We ran HSE06 on r2SCAN geometries on a Ga atom (bonded to 4 O; 3.19 Å from the defect) at an O vacancy holding one H (charge -1; as H on metal; the missing O was bonded to 1 In, 2 Ga and 1 Zn; nearest metals Ga at 1.7 Å, Ga at 1.7 Å, Zn at 1.9 Å, In at 2.6 Å and Ga at 3.2 Å) in amorphous oxide with a metal composition of In:Ga:Zn = 1:3:6 (remark: such values missed their lab check; a learned potential made the glass; metals trap two of the electrons, and in HSE06 such forms are almost never as stable as charge +1) and found that its C_Q (e²qQ/h) of ⁷¹Ga is 10.0 MHz.

When a pair of neutral Sc and As atoms in vacuum (lowest-energy spin-unrestricted solution found) is calculated with scalar-relativistic r2SCAN, the spin-squared expectation value ⟨S²⟩ at 1.2 Å is 2.00, the spin-squared expectation value ⟨S²⟩ at 1.3 Å is 2.00, the spin-squared expectation value ⟨S²⟩ at 1.4 Å is 2.00, the spin-squared expectation value ⟨S²⟩ at 1.5 Å is 2.00, the spin-squared expectation value ⟨S²⟩ at 1.6 Å is 2.00 and the spin-squared expectation value ⟨S²⟩ at 1.8 Å is 0.10.

When the reaction O-H* + Ru(EtCp)2 → O-Ru(EtCp)* + EtCpH (Ru(EtCp)2 = bis(ethylcyclopentadienyl)ruthenium) at a full inhibitor layer of ethanol (bound by EtOH + OH* → C2H5O* + H2O; 5.9 per nm²), less one molecule per cell, on a-HfO₂ with a surface OH coverage of 6.7 per nm² (1.19 nm² surface unit cell, gas-phase pressure of 10 Pa) is calculated with transition-state theory on HSE06-D3(BJ)//r2SCAN+rVV10 (remark: not checked against measurements; an unconfirmed saddle; one patch of a glass that a learned potential made; with estimated vibrations), the k_B T² d ln k/dT for the reaction from the adsorbed state at 250 °C is 2.90 eV, the decadic logarithm of the rate coefficient in s⁻¹ for reaction out of the adsorbed state at 250 °C is -15.5 and the log10 of the reactive uptake coefficient at 250 °C is -26.1.

When the gas-phase dissociative electron attachment e⁻ + SiF2(NMe2) → SiF(NMe2) + F⁻ is calculated with CCSD(T)//ωB97X-D3(BJ) (remark: not checked against measurements), the thermochemical threshold at 0 K is 1.11 eV.